Calculated properties

RPBE//rev-vdW-DF2 predicts that the reaction Ir(EtCp)(CO)2* → Ir(CO)2* + (EtCp)* on Ir(111) precovered with 7.4 O per nm² (1.61 nm² cell) has a transition-state energy relative to the gas-phase reactant of 1.18 eV and a ΔE_TS relative to the clean surface (gas-phase reference for both) of 1.97 eV.